Relaxed structures from a DFT study of interstitial Pd in MgZn3Se4 (P-43m)

They can include metastable forms and reference structures, such as a clean host or a free molecule. Learned potentials proposed many of the starting structures, and made any amorphous part.

A periodic cell (Mg12PdSe48Zn36), relaxed in r2SCAN:
97
Lattice="5.7376 11.4751 5.7376 5.7376 5.7376 -11.4751 -5.7376 11.4751 -5.7376" pbc="T T T"
Se 1.368 18.778 -15.667
Zn 0.008 14.362 -14.347
Se 1.486 15.761 -12.963
Se 4.281 12.913 -12.922
Se 4.243 24.406 -12.938
Mg -0.012 11.491 -11.471
Zn 2.898 14.37 -11.497
Mg 0.024 17.237 -11.5
Zn 2.881 20.091 -11.472
Se 4.233 10.03 -10.002
Se 7.206 12.946 -10.005
Se 1.499 12.959 -10.041
Se -1.453 15.764 -10.044
Se 4.278 15.763 -10.006
Se 1.482 18.693 -10.005
Se 7.2 18.691 -10.01
Se 4.272 21.503 -10.007
Zn 0.1 14.437 -8.7
Zn -0.006 8.635 -8.592
Zn -2.869 11.492 -8.552
Zn 2.86 11.504 -8.59
Zn 8.592 11.46 -8.607
Zn 5.742 14.359 -8.605
Zn 2.897 17.245 -8.596
Zn 8.597 17.221 -8.6
Zn 0.016 20.084 -8.595
Zn 5.74 20.102 -8.609
Zn 2.879 22.97 -8.595
Zn 8.595 22.961 -8.615
Zn 5.633 8.701 -8.508
Se -1.365 13.033 -7.275
Se 4.23 7.214 -7.177
Se 1.471 10.025 -7.196
Se 7.198 10.027 -7.175
Se 4.278 12.959 -7.198
Se 1.509 15.764 -7.205
Se 7.201 15.756 -7.203
Se 4.281 18.713 -7.192
Se 1.473 21.495 -7.203
Se 7.199 21.501 -7.204
Se 4.27 24.439 -7.204
Mg -0.014 5.755 -5.743
Zn 2.855 8.631 -5.706
Zn -2.858 8.677 -5.733
Pd -2.867 11.464 -5.707
Mg -0.006 11.489 -5.725
Mg 5.736 11.501 -5.71
Zn -2.865 14.306 -5.736
Zn 2.887 14.35 -5.719
Zn 8.608 14.368 -5.732
Mg -0.006 17.19 -5.746
Mg 5.739 17.231 -5.726
Zn 2.875 20.114 -5.724
Zn 8.595 20.084 -5.748
Se 1.494 7.175 -4.263
Se 4.275 10.016 -4.25
Se 1.473 12.958 -4.262
Se 7.216 12.965 -4.258
Se -1.478 15.736 -4.27
Se 4.276 15.76 -4.254
Se 10.009 15.76 -4.259
Se 1.471 18.669 -4.295
Se 7.201 18.708 -4.268
Se -1.348 9.938 -4.179
Se 4.267 21.507 -4.246
Zn -0.087 19.997 -2.959
Zn 2.89 5.705 -2.864
Zn -2.861 11.484 -2.919
Zn 2.874 11.49 -2.863
Zn 0.002 14.356 -2.866
Zn 5.739 14.351 -2.857
Zn 2.873 17.23 -2.858
Zn 8.591 17.227 -2.879
Zn 0.102 8.504 -2.771
Se 1.481 4.255 -1.467
Se 4.277 7.199 -1.47
Se 1.489 10.015 -1.451
Se -1.476 12.953 -1.486
Se 4.275 12.95 -1.457
Se 1.471 15.764 -1.467
Se 7.205 15.759 -1.464
Se 4.26 18.716 -1.46
Se 1.366 21.427 -1.548
Mg 0.004 0.019 0
Mg 0.017 5.709 0.017
Zn 2.874 8.594 -0.005
Mg -0.006 11.491 -0.011
Mg 5.752 11.486 0.014
Zn 8.6 14.344 -0.005
Zn 2.862 14.352 -0.004
Mg 0.014 17.235 0.007
Se 4.249 10.018 1.453
Se 7.213 12.954 1.489
Se 4.256 15.762 1.46
Se 1.482 18.717 1.459
Zn 5.729 14.36 2.857
Se 4.269 12.958 4.259

A periodic cell (Mg12PdSe48Zn36, charge +1, net moment 1 μB), relaxed in r2SCAN:
97
Lattice="5.7376 11.4751 5.7376 5.7376 5.7376 -11.4751 -5.7376 11.4751 -5.7376" pbc="T T T"
Se 1.285 18.683 -15.741
Zn 2.662 17.182 -14.288
Se 4.246 12.979 -12.954
Se 1.401 15.706 -12.898
Mg 5.699 11.513 -11.472
Zn 2.842 20.102 -11.494
Mg 5.736 22.963 -11.465
Zn 2.849 14.331 -11.443
Mg -0.038 17.206 -11.428
Se 4.241 10.022 -10.025
Se 1.425 12.949 -9.98
Se -1.484 15.714 -9.964
Se 4.274 15.739 -10.022
Se 1.49 18.664 -10.022
Se 4.262 21.47 -10.028
Zn 5.635 8.639 -8.564
Zn -2.883 11.449 -8.563
Zn 2.876 11.497 -8.627
Zn 8.579 11.456 -8.587
Zn 5.759 14.336 -8.636
Zn 2.887 17.208 -8.616
Zn 0.023 20.056 -8.611
Zn 5.722 20.073 -8.614
Zn 2.862 22.933 -8.613
Zn 8.589 22.947 -8.598
Zn 5.702 25.795 -8.619
Zn 0.005 14.362 -8.543
Se 1.538 9.946 -7.262
Se 4.24 7.179 -7.182
Se 7.176 9.996 -7.216
Se 4.299 12.941 -7.234
Se 1.507 15.743 -7.194
Se 7.21 15.728 -7.227
Se 4.27 18.676 -7.203
Se 9.969 18.683 -7.231
Se 1.475 21.461 -7.21
Se 7.183 21.483 -7.212
Se 4.252 24.406 -7.205
Se -1.472 12.932 -7.088
Zn -2.883 8.637 -5.753
Mg 0.187 11.408 -5.788
Zn -3.079 14.403 -5.753
Zn 2.955 14.366 -5.76
Mg 5.757 17.207 -5.757
Mg 11.379 17.172 -5.774
Zn 8.586 20.084 -5.751
Zn 2.876 8.58 -5.707
Mg 5.734 11.472 -5.736
Zn 8.59 14.322 -5.748
Mg 0.017 17.189 -5.749
Zn 2.864 20.068 -5.734
Mg 5.717 22.943 -5.731
Se 1.434 7.223 -4.25
Se 4.297 9.976 -4.271
Se -1.477 10.105 -4.268
Pd -1.474 12.925 -4.283
Se 1.603 12.927 -4.277
Se 7.202 12.927 -4.275
Se -1.474 15.695 -4.261
Se 9.97 15.717 -4.264
Se 4.304 15.757 -4.259
Se 1.458 18.669 -4.266
Se 7.213 18.674 -4.278
Se 4.254 21.48 -4.246
Zn 2.864 5.753 -2.879
Zn 5.754 14.332 -2.869
Zn 2.906 17.241 -2.882
Zn 8.584 17.195 -2.865
Zn -0.016 20.064 -2.878
Zn 5.738 20.063 -2.894
Zn 0.005 8.65 -2.84
Zn 2.956 11.446 -2.84
Zn 0.199 14.381 -2.845
Se 1.407 4.31 -1.499
Se 4.284 7.181 -1.471
Se 1.504 10.013 -1.466
Se -1.473 12.954 -1.525
Se 7.2 15.733 -1.452
Se -1.479 18.656 -1.48
Se 4.274 18.707 -1.453
Se 1.434 21.475 -1.465
Se 4.309 12.939 -1.444
Se 1.529 15.779 -1.436
Zn 2.892 8.591 -0.009
Mg 0.007 11.454 -0.025
Mg 5.768 11.454 0.019
Zn 2.9 14.322 0.021
Zn 8.597 14.332 0.009
Mg 5.731 17.209 0.004
Se 1.491 7.189 1.448
Se 1.445 12.941 1.446
Se 4.27 9.998 1.463
Se 7.224 12.932 1.503
Se 4.263 15.749 1.48
Se 1.482 18.702 1.467
Zn 2.851 11.467 2.842
Zn 5.713 14.322 2.856

A periodic cell (Mg6PdSe24Zn18, charge +2, net moment 2 μB), relaxed in r2SCAN:
49
Lattice="-5.7376 -5.7376 5.7376 -5.7376 5.7376 5.7376 -5.7376 0 -11.4751" pbc="T T T"
Se -7.247 1.495 -7.231
Zn -8.648 -2.856 -5.747
Mg -5.875 0.01 -5.749
Zn -8.623 2.867 -5.746
Se -10.039 -4.24 -4.268
Se -7.248 -1.483 -4.253
Se -10 1.48 -4.257
Se -4.357 1.496 -4.202
Zn -11.631 2.748 -3
Zn -11.514 -2.849 -2.879
Zn -8.64 -0.019 -2.855
Zn -2.843 0.008 -2.784
Zn -5.862 2.976 -2.767
Se -7.133 -4.224 -1.546
Se -10.03 -1.483 -1.471
Se -4.262 -1.459 -1.457
Se -15.735 -1.438 -1.471
Se -7.217 1.444 -1.476
Se -10.027 4.266 -1.464
Se -12.967 1.479 -1.447
Pd -8.593 -5.625 -0.034
Zn -8.619 -2.818 0
Mg -11.483 -0.001 -0.02
Mg -5.748 -0.004 0.008
Zn -8.604 2.771 -0.013
Se -12.963 -1.457 1.449
Se -4.245 1.469 1.424
Se -7.199 -1.485 1.464
Se -1.475 -1.438 1.452
Se -10 1.443 1.453
Se -7.206 4.273 1.451
Zn -11.337 2.986 2.733
Zn -14.382 0.007 2.765
Zn -8.582 -0.014 2.845
Zn -5.708 -2.852 2.862
Zn -2.884 -0.004 2.868
Zn -5.57 2.758 2.962
Se -9.975 -1.477 4.242
Se -7.208 1.495 4.226
Se -7.183 -4.24 4.254
Se -4.275 -1.446 4.266
Mg -5.738 -5.717 5.726
Zn -8.573 -2.851 5.729
Mg -11.347 0.012 5.733
Mg -5.743 0.02 5.723
Zn -8.586 2.869 5.727
Se -7.207 -1.441 7.192
Se -9.971 1.5 7.21
Zn -8.595 0.003 8.588

A periodic cell (Mg6PdSe24Zn18), relaxed in r2SCAN:
49
Lattice="-5.7376 -5.7376 5.7376 -5.7376 5.7376 5.7376 -5.7376 0 -11.4751" pbc="T T T"
Zn -8.594 -0.008 -8.598
Se -9.985 -1.482 -7.203
Se -7.226 1.474 -7.173
Mg -11.442 -5.689 -5.718
Zn -8.614 -2.912 -5.706
Mg -11.45 -0.011 -5.734
Mg -5.725 -0.009 -5.745
Zn -8.597 2.896 -5.716
Se -7.195 -1.478 -4.272
Se -9.981 1.468 -4.28
Se -10.164 -4.133 -4.128
Zn -8.59 -0.005 -2.878
Zn -2.835 -0.013 -2.863
Zn -11.383 2.955 -2.948
Zn -14.361 0.042 -2.846
Zn -5.628 2.782 -2.793
Zn -11.606 -2.706 -2.715
Se -12.846 1.526 -1.556
Se -7.193 -4.259 -1.486
Se -4.244 -1.467 -1.47
Se -7.185 1.445 -1.457
Se -9.96 4.291 -1.48
Se -9.984 -1.422 -1.423
Zn -8.589 -2.873 -0.004
Mg -11.473 0.04 0.028
Mg -5.714 -0.018 0.009
Zn -8.588 2.868 -0.015
Pd -14.35 0.188 0.181
Se -1.456 -1.445 1.447
Se -9.967 -4.299 1.457
Se -12.831 -1.555 1.517
Se -7.196 -1.47 1.473
Se -9.979 1.488 1.474
Se -4.248 1.459 1.467
Se -7.191 4.273 1.451
Zn -14.33 0.033 2.82
Zn -5.777 2.817 2.824
Zn -5.724 -2.864 2.871
Zn -8.595 -0.002 2.861
Zn -11.455 2.876 2.868
Se -4.302 4.236 4.233
Se -7.192 -4.261 4.268
Se -9.973 -1.462 4.287
Se -7.198 1.452 4.28
Mg -11.464 0.013 5.726
Zn -8.589 2.869 5.737
Zn -8.582 -2.873 5.75
Se -7.237 -1.422 7.215
Se -10.005 1.485 7.2

A periodic cell (Mg12PdSe48Zn36), relaxed in r2SCAN:
97
Lattice="5.7376 11.4751 5.7376 5.7376 5.7376 -11.4751 -5.7376 11.4751 -5.7376" pbc="T T T"
Se 1.273 18.827 -15.606
Zn 2.842 11.503 -14.333
Zn -0.014 14.384 -14.319
Se 4.255 12.936 -12.903
Se 1.472 15.777 -12.941
Se 4.238 18.702 -12.942
Se 4.225 24.426 -12.92
Zn 2.838 8.64 -11.452
Zn 2.875 14.382 -11.469
Mg 0.002 17.249 -11.48
Mg 5.715 17.245 -11.469
Zn 2.858 20.098 -11.458
Mg 5.722 22.982 -11.454
Mg 5.733 5.78 -11.441
Mg -0.037 11.498 -11.45
Mg 5.737 11.473 -11.444
Se 4.208 10.072 -9.978
Se 1.465 12.978 -10.022
Se 7.186 12.968 -9.991
Se -1.481 15.786 -10.019
Se 4.262 15.776 -9.989
Se 1.452 18.711 -9.987
Se 7.183 18.71 -9.991
Se 4.249 21.512 -9.989
Se 7.187 24.456 -9.987
Zn 0.066 14.45 -8.677
Zn 2.834 5.763 -8.59
Zn -0.017 8.65 -8.571
Zn -2.881 11.516 -8.57
Zn 2.825 11.536 -8.565
Zn 8.57 11.485 -8.597
Zn 5.731 14.378 -8.588
Zn 2.875 17.257 -8.589
Zn 8.592 17.255 -8.576
Zn 5.727 20.121 -8.592
Zn 2.855 22.977 -8.58
Zn 5.576 8.766 -8.439
Se -1.396 13.017 -7.279
Se 1.452 10.041 -7.172
Se 4.253 12.985 -7.182
Se 1.478 15.788 -7.19
Se 7.193 15.777 -7.184
Se 4.26 18.723 -7.184
Se 9.986 18.717 -7.177
Se 1.451 21.51 -7.181
Se 7.181 21.521 -7.185
Se 4.253 24.449 -7.187
Se 4.2 7.232 -7.144
Se 7.181 10.067 -7.14
Zn 2.843 2.884 -5.719
Mg -0.037 5.774 -5.717
Zn -2.875 8.649 -5.708
Zn 2.826 8.646 -5.674
Mg -0.028 11.507 -5.713
Mg 5.711 11.535 -5.683
Zn -2.909 14.316 -5.701
Zn 2.856 14.377 -5.704
Zn 8.592 14.386 -5.709
Mg -0.032 17.212 -5.721
Mg 5.719 17.245 -5.716
Zn 2.847 20.11 -5.711
Pd -2.889 11.669 -5.544
Se -1.506 15.749 -4.253
Se 1.441 18.69 -4.264
Se 1.463 7.197 -4.234
Se -1.393 9.94 -4.201
Se 4.252 10.039 -4.233
Se 1.45 12.976 -4.247
Se 7.194 12.988 -4.229
Se 4.255 15.777 -4.241
Se 9.989 15.779 -4.244
Se 7.181 18.721 -4.242
Se 4.243 21.505 -4.241
Zn -2.902 11.518 -2.902
Zn -0.076 20.046 -2.891
Zn -0.017 2.902 -2.835
Zn 2.876 5.744 -2.835
Zn 0.06 8.543 -2.76
Zn 5.724 8.632 -2.838
Zn 2.861 11.52 -2.845
Zn -0.023 14.371 -2.845
Zn 5.724 14.382 -2.83
Zn 2.849 17.243 -2.847
Se 4.246 18.716 -1.454
Se 1.409 21.466 -1.492
Se 1.471 4.28 -1.443
Se 4.257 7.231 -1.441
Se 1.473 10.038 -1.435
Se 4.255 12.979 -1.436
Se 1.45 15.774 -1.447
Se 7.183 15.78 -1.432
Zn 2.862 8.635 0.032
Mg 5.725 11.503 0.026
Zn 2.85 14.378 0.031
Se 4.245 10.041 1.488
Se 7.186 12.975 1.497
Se 4.252 15.773 1.494

A periodic cell (Mg6PdSe24Zn18), relaxed in r2SCAN with forces of up to 0.18 eV/Å left:
49
Lattice="-5.7376 -5.7376 5.7376 -5.7376 5.7376 5.7376 -5.7376 0 -11.4751" pbc="T T T"
Se -7.208 1.466 -7.2
Se -10.03 4.248 -7.166
Zn -8.627 -2.85 -5.728
Mg -5.75 0.004 -5.716
Zn -8.621 2.834 -5.727
Se -10.032 -4.266 -4.281
Se -12.929 -1.486 -4.271
Se -10.03 1.464 -4.259
Se -7.225 -1.458 -4.249
Zn -2.755 0.137 -2.993
Zn -11.471 -2.876 -2.853
Zn -8.62 0.013 -2.86
Zn -11.503 2.864 -2.877
Zn -5.745 2.868 -2.855
Zn -5.752 -2.819 -2.799
Zn -14.26 -0.102 -2.758
Se -4.186 -1.314 -1.567
Se -7.289 -4.314 -1.513
Se -10.026 -1.441 -1.461
Se -7.221 1.482 -1.463
Se -10.046 4.257 -1.457
Se -12.943 1.482 -1.435
Zn -8.59 -2.822 -0.023
Pd -5.575 -2.833 -0.031
Mg -11.471 0.022 0.037
Mg -5.729 0.01 -0.017
Mg -0.04 0.016 -0.012
Zn -8.617 2.876 0.007
Se -10.013 -4.218 1.433
Se -7.184 4.282 1.436
Se -12.947 -1.489 1.455
Se -1.491 -1.463 1.464
Se -7.268 -1.378 1.501
Se -10.04 1.524 1.497
Se -4.277 1.478 1.473
Zn -5.709 -2.822 2.812
Zn -14.422 -0.079 2.804
Zn -2.871 0.01 2.867
Zn -8.678 0.086 2.936
Zn -5.747 2.876 2.863
Se -7.179 -4.202 4.25
Se -10.025 -1.458 4.281
Se -4.279 -1.444 4.266
Se -7.227 1.515 4.292
Zn -8.624 -2.867 5.739
Mg -11.466 0.046 5.727
Mg -5.762 0.016 5.729
Zn -8.665 2.894 5.746
Se -9.949 1.372 7.307

A periodic cell (Mg12PdSe48Zn36), relaxed in r2SCAN:
97
Lattice="5.7376 11.4751 5.7376 5.7376 5.7376 -11.4751 -5.7376 11.4751 -5.7376" pbc="T T T"
Zn 0.014 14.369 -14.355
Se 1.492 15.764 -12.957
Mg 0.025 11.478 -11.476
Zn 2.906 14.377 -11.481
Mg 0.016 17.23 -11.495
Zn 2.876 20.101 -11.502
Mg 5.729 22.995 -11.473
Se 4.291 10.013 -10.04
Se 1.481 12.971 -10.034
Se -1.454 15.769 -10.019
Se 4.288 15.775 -10.003
Se 1.484 18.703 -10.034
Se 4.308 21.469 -10.022
Zn 2.819 11.421 -8.683
Zn 2.882 5.754 -8.622
Zn 5.762 8.631 -8.617
Zn -2.855 11.5 -8.613
Zn 0.02 14.371 -8.622
Zn 5.759 14.384 -8.573
Zn 2.887 17.248 -8.622
Zn 5.784 20.09 -8.616
Zn 2.986 22.848 -8.511
Se 4.21 12.907 -7.264
Se 7.316 15.906 -7.333
Se 4.29 7.227 -7.227
Se 1.463 10.005 -7.218
Se 7.223 10.039 -7.226
Se -1.451 12.974 -7.221
Se 1.494 15.771 -7.226
Se 4.297 18.707 -7.218
Se 1.483 21.46 -7.194
Se 7.234 21.506 -7.22
Se 4.307 24.434 -7.196
Zn 2.889 2.896 -5.756
Mg 0.032 5.757 -5.757
Zn 2.895 8.625 -5.756
Mg 0.022 11.508 -5.753
Pd 5.929 14.367 -5.781
Zn 8.579 14.365 -5.752
Mg 0.015 17.227 -5.758
Mg 5.765 17.221 -5.763
Zn 8.619 20.091 -5.762
Zn -2.852 8.646 -5.729
Mg 5.763 11.508 -5.745
Zn -2.857 14.367 -5.744
Zn 2.894 14.38 -5.745
Zn 2.894 20.077 -5.73
Se 1.491 7.232 -4.283
Se -1.443 10.04 -4.277
Se 4.28 10.031 -4.283
Se -4.259 12.959 -4.287
Se 1.485 12.975 -4.278
Se -1.454 15.767 -4.284
Se 10.006 15.751 -4.281
Se 1.459 18.71 -4.275
Se 7.22 18.699 -4.287
Se 4.28 21.497 -4.274
Se 7.306 12.841 -4.176
Se 4.223 15.837 -4.23
Zn 0.042 2.917 -2.882
Zn -2.841 5.77 -2.879
Zn 2.895 5.769 -2.876
Zn 0.03 8.64 -2.883
Zn 5.749 8.619 -2.899
Zn -2.851 11.498 -2.883
Zn 2.895 11.511 -2.889
Zn 0.005 14.366 -2.88
Zn 5.772 14.354 -2.927
Zn 0.005 20.117 -2.87
Zn 5.743 20.079 -2.888
Zn 2.812 17.297 -2.807
Se 1.494 4.31 -1.473
Se -1.444 7.236 -1.484
Se 4.287 7.241 -1.477
Se 1.492 10.035 -1.487
Se -1.452 12.959 -1.478
Se 4.287 12.985 -1.496
Se 1.45 15.778 -1.463
Se 7.221 15.757 -1.499
Se -1.468 18.723 -1.478
Se 4.28 18.713 -1.456
Se 1.486 21.506 -1.476
Mg 0.005 0.005 -0.006
Mg 0.023 5.78 0
Zn 2.872 8.639 -0.014
Mg 0.023 11.488 -0.014
Mg 5.775 11.522 -0.044
Zn 2.903 14.403 -0.034
Se 4.32 10.035 1.414
Se 1.499 12.994 1.413
Se 1.486 7.246 1.476
Se 7.23 12.974 1.453
Se 4.299 15.781 1.457
Se 1.485 18.709 1.462
Zn 3.006 11.609 2.732
Zn 2.888 5.772 2.854
Se 4.322 12.99 4.254

A periodic cell (Mg6PdSe24Zn18, charge +1, net moment 1 μB), relaxed in r2SCAN with forces of up to 0.19 eV/Å left:
49
Lattice="-5.7376 -5.7376 5.7376 -5.7376 5.7376 5.7376 -5.7376 0 -11.4751" pbc="T T T"
Se -7.215 -1.479 -9.993
Zn -8.597 -0.013 -8.597
Se -9.99 -1.468 -7.182
Se -7.226 1.451 -7.181
Se -10.009 4.256 -7.191
Zn -8.631 -2.909 -5.711
Mg -5.771 -0.026 -5.723
Zn -8.64 2.832 -5.727
Se -12.948 -1.479 -4.254
Se -7.244 -1.484 -4.255
Se -4.276 1.428 -4.266
Se -10.042 1.457 -4.256
Se -10.024 -4.3 -4.247
Zn -11.524 -2.921 -2.879
Zn -8.651 -0.014 -2.892
Zn -2.858 -0.006 -2.859
Zn -11.5 2.849 -2.858
Zn -14.345 -0.03 -2.849
Zn -5.885 -2.757 -2.703
Se -7.161 1.481 -1.56
Se -10.051 -1.497 -1.464
Se -12.973 1.465 -1.462
Se -7.251 -4.312 -1.436
Se -4.251 -1.465 -1.446
Se -10.036 4.238 -1.441
Zn -8.642 -2.919 0.005
Mg -11.552 -0.019 0.01
Mg -5.665 0.021 0.02
Zn -8.609 2.917 0.016
Pd -8.477 0.311 0.261
Se -12.98 -1.508 1.496
Se -7.171 -1.549 1.485
Se -4.246 1.479 1.493
Se -7.212 4.248 1.495
Se -10.203 1.503 1.592
Zn -11.347 -2.772 2.776
Zn -14.38 -0.039 2.887
Zn -8.561 -0.014 2.94
Zn -5.724 2.859 2.887
Zn -5.593 -2.972 2.957
Se -7.203 -4.264 4.267
Se -9.989 -1.465 4.296
Se -7.195 1.471 4.283
Mg -5.747 5.717 5.746
Zn -8.585 -2.878 5.76
Mg -11.496 -0.02 5.757
Mg -5.751 -0.021 5.751
Zn -8.596 2.859 5.757
Se -9.985 1.429 7.191

A periodic cell (Mg6PdSe24Zn18, charge +1, net moment 1 μB), relaxed in r2SCAN with forces of up to 0.14 eV/Å left:
49
Lattice="-5.7376 -5.7376 5.7376 -5.7376 5.7376 5.7376 -5.7376 0 -11.4751" pbc="T T T"
Se -7.208 -1.432 -9.939
Zn -8.61 0.031 -8.55
Se -7.203 1.497 -7.178
Zn -8.785 -2.994 -5.836
Mg -5.705 0.036 -5.755
Zn -8.594 2.893 -5.723
Se -7.293 -1.511 -4.463
Se -12.948 -1.445 -4.254
Se -10.032 1.514 -4.273
Se -10.051 -4.286 -4.224
Zn -11.505 -2.845 -2.854
Zn -14.353 -0.014 -2.857
Zn -2.824 0.063 -2.85
Zn -8.726 0.076 -2.844
Zn -11.484 2.891 -2.829
Pd -6.206 -0.462 -2.551
Se -10.026 -1.442 -1.466
Se -12.965 1.476 -1.475
Se -7.228 -4.263 -1.447
Se -15.74 -1.444 -1.428
Se -4.172 -1.441 -1.406
Se -7.184 1.582 -1.42
Se -9.98 4.263 -1.45
Zn -8.596 -2.805 -0.013
Mg -11.498 0.025 -0.004
Mg -0.026 0.003 0.017
Mg -5.705 0.042 0.131
Zn -8.659 2.949 0.135
Se -9.981 -4.224 1.471
Se -12.94 -1.438 1.471
Se -7.224 -1.435 1.493
Se -10.007 1.456 1.494
Se -4.255 1.523 1.534
Se -7.189 4.303 1.509
Zn -11.438 -2.79 2.858
Zn -5.774 -2.838 2.888
Zn -14.339 -0.005 2.874
Zn -8.599 0.011 2.925
Zn -11.452 2.768 2.914
Zn -5.733 2.912 2.921
Se -7.207 -4.224 4.311
Se -9.997 -1.44 4.3
Se -4.312 -1.436 4.269
Se -7.229 1.521 4.3
Mg -11.478 0.016 5.747
Zn -8.613 -2.839 5.77
Mg -5.763 0.027 5.753
Zn -8.545 2.804 5.916
Se -10.045 1.471 7.259

A periodic cell (Mg6PdSe24Zn18), relaxed in r2SCAN:
49
Lattice="-5.7376 -5.7376 5.7376 -5.7376 5.7376 5.7376 -5.7376 0 -11.4751" pbc="T T T"
Zn -8.605 -0.021 -8.6
Se -7.245 1.474 -7.18
Mg -5.747 -0.011 -5.753
Mg -11.463 -5.72 -5.744
Zn -8.63 -2.921 -5.738
Mg -11.461 -0.009 -5.736
Zn -8.604 2.932 -5.729
Se -7.218 -1.487 -4.289
Se -9.979 1.476 -4.296
Se -10.117 -4.186 -4.181
Zn -11.398 2.948 -2.96
Zn -5.742 -2.867 -2.886
Zn -8.613 -0.017 -2.891
Zn -2.855 -0.022 -2.863
Zn -11.578 -2.769 -2.757
Zn -14.366 0.024 -2.835
Zn -5.643 2.747 -2.772
Se -7.199 -4.273 -1.493
Se -4.256 -1.488 -1.482
Se -12.853 1.537 -1.548
Se -9.98 4.291 -1.492
Se -9.998 -1.448 -1.437
Se -7.217 1.419 -1.45
Zn -8.6 -2.889 -0.012
Mg -5.734 -0.051 0
Pd -14.347 0.018 0.032
Mg -11.488 0.007 0.018
Zn -8.619 2.858 -0.023
Se -1.476 -1.454 1.434
Se -4.251 1.429 1.442
Se -7.22 4.254 1.44
Se -9.988 -4.308 1.452
Se -7.226 -1.486 1.471
Se -10.006 1.468 1.467
Se -12.835 -1.551 1.551
Zn -14.334 0.011 2.816
Zn -5.807 2.775 2.779
Zn -5.75 -2.876 2.872
Zn -8.617 -0.012 2.86
Se -4.362 4.204 4.19
Se -7.213 -4.271 4.274
Se -9.992 -1.475 4.291
Se -4.274 -1.491 4.27
Se -7.216 1.438 4.268
Mg -11.481 0.001 5.736
Zn -8.615 2.849 5.733
Zn -8.586 -2.871 5.755
Se -7.23 -1.434 7.223
Se -10.023 1.472 7.217

A periodic cell (Mg6PdSe24Zn18, charge +2, net moment 2 μB), relaxed in HSE06:
49
Lattice="-5.7376 -5.7376 5.7376 -5.7376 5.7376 5.7376 -5.7376 0 -11.4751" pbc="T T T"
Se -7.21 -1.474 -9.974
Se -7.221 1.474 -7.189
Zn -8.787 -2.729 -5.887
Zn -8.658 2.887 -5.771
Mg -5.772 0.022 -5.721
Se -9.965 -4.29 -4.279
Se -12.951 -1.454 -4.258
Se -7.221 -1.541 -4.28
Se -10.023 1.476 -4.272
Zn -11.521 -2.882 -2.88
Zn -8.623 0.016 -2.89
Zn -2.848 0.036 -2.875
Zn -11.51 2.84 -2.866
Zn -5.597 -2.733 -2.725
Se -9.934 -1.563 -1.57
Se -7.194 -4.288 -1.527
Se -7.236 1.481 -1.495
Se -4.213 -1.374 -1.377
Se -12.988 1.444 -1.368
Se -10.113 4.201 -1.388
Mg -11.358 -0.155 -0.158
Zn -8.617 -2.887 0.01
Mg -5.782 0.046 0.02
Zn -8.624 2.85 0.005
Se -7.246 -1.46 1.439
Pd -12.941 1.445 1.441
Se -10.034 -4.266 1.463
Se -12.958 -1.378 1.453
Se -10.137 1.443 1.463
Se -4.292 1.486 1.46
Se -7.251 4.264 1.451
Zn -5.794 -2.88 2.841
Zn -2.881 0.038 2.84
Zn -5.78 2.851 2.848
Zn -11.463 -2.854 2.887
Zn -8.651 -0.051 2.889
Zn -14.486 -0.148 3.002
Se -4.385 -1.366 4.195
Se -7.273 1.471 4.235
Se -7.198 -4.266 4.291
Se -10.025 -1.486 4.29
Se -4.325 4.251 4.264
Zn -8.608 -2.876 5.75
Mg -5.812 0.055 5.742
Mg -5.762 5.7 5.727
Mg -11.465 -0.037 5.752
Zn -8.6 2.85 5.771
Se -10.03 1.464 7.218
Zn -8.675 -0.05 8.612

A periodic cell (Mg6PdSe24Zn18, charge +1, net moment 1 μB), relaxed in HSE06:
49
Lattice="-5.7376 -5.7376 5.7376 -5.7376 5.7376 5.7376 -5.7376 0 -11.4751" pbc="T T T"
Se -7.24 -1.49 -9.928
Se -7.27 1.484 -7.126
Zn -8.852 -2.8 -5.757
Mg -5.773 0.007 -5.718
Mg -11.518 0.05 -5.669
Zn -8.662 2.923 -5.692
Se -7.211 -1.537 -4.268
Se -10.187 -4.273 -4.242
Se -10.024 1.494 -4.21
Zn -8.59 0.003 -2.872
Zn -2.845 0.041 -2.906
Zn -11.609 -2.854 -2.831
Zn -14.407 -0.002 -2.797
Zn -11.52 2.851 -2.789
Se -9.966 -1.532 -1.546
Se -7.159 1.486 -1.522
Se -4.194 -1.411 -1.429
Se -10.056 4.223 -1.378
Se -12.985 1.455 -1.316
Mg -11.298 -0.066 -0.065
Zn -8.585 -2.876 -0.035
Mg -5.73 0.028 -0.011
Mg -0.115 -0.034 0.011
Zn -8.503 2.875 -0.008
Se -10.012 -4.25 1.428
Se -7.187 -1.474 1.421
Se -9.891 1.452 1.436
Se -7.165 4.314 1.45
Se -12.947 -1.348 1.466
Pd -12.954 1.45 1.45
Se -4.283 1.484 1.473
Zn -11.437 -2.815 2.844
Zn -5.772 -2.879 2.856
Zn -14.554 -0.049 2.932
Zn -8.533 -0.022 2.876
Zn -2.896 0.034 2.893
Zn -11.261 2.919 2.897
Zn -5.745 2.88 2.872
Se -12.917 1.464 4.18
Se -7.23 -4.249 4.278
Se -9.982 -1.447 4.255
Se -4.379 -1.395 4.256
Se -7.197 1.485 4.286
Se -4.33 4.285 4.319
Mg -11.44 0.01 5.702
Zn -8.622 -2.849 5.754
Zn -8.597 2.85 5.778
Se -7.263 -1.418 7.246
Se -10.02 1.465 7.23
